Compound & Space group & Theory & Plasma energy of the free electrons [eV] \\
\hline
LuAlB4 & Cmmm & r2SCAN, from the optical spectrum & 4.43 \\